First-principles data

At the r2SCAN+rVV10 level, a surface O atom (bonded to 3 Zr, and to Ti of the adsorbate; 0.7 Å below the adsorbate-free surface's top heavy atom) beside intact adsorbed TiCl4 on OH-terminated m-ZrO₂(1̄11) (4.5 bridging OH nm⁻²) (θ = 0.75 nm⁻²) (remark: a bond of the surface opens) shows a smallest bond length d(O–Zr) of 2.26 Å, a max. O-Zr bond distance of 2.52 Å and a substrate–adsorbate bond distance d(O–Ti) of 1.94 Å.